With LDA (VWN), we obtain for Ag2BrCl in P4/mmm (remark: doubtful: it includes the strain energy of another functional's geometry) an E_mix (ref. AgCl and AgBr, both Fm-3m) of 6.934 meV atom⁻¹.
Calculations on cubic Ag4BrCl3 in Pm-3m, no. 221 with GFN1-xTB (tight binding) yield an E_mix (ref. AgCl and AgBr, both Fm-3m) of -0.194 meV atom⁻¹.